Calculated properties

* Nb₄InGeC₂ in P6̄m2, no. 187: r2SCAN EFG tensor eigenvalue V_zz for In -21.1 ×10²¹ V/m², EFG asymmetry (In) 0.00, abs(C_Q) for In 393 MHz, maximum indium nuclear quadrupole resonance (NQR) frequency 65.5 MHz, EFG tensor eigenvalue V_zz for Ge -14.0 ×10²¹ V/m², EFG asymmetry (Ge) 0.00
* Ba2Ag4Sn3Ge in P-4m2: r2SCAN real part of the dielectric function at 633 nm -5.2, imaginary part of the dielectric function at 633 nm 7.9
* Y3RhZn8 in R3m: r2SCAN Fermi-level density of states 0.41 per eV per atom
* Zr2WZn in P4/mmm: r2SCAN reflectance at 450 nm 50 %, reflectance at 550 nm 46 %, reflectance at 633 nm 47 %, reflectance at 650 nm 47 %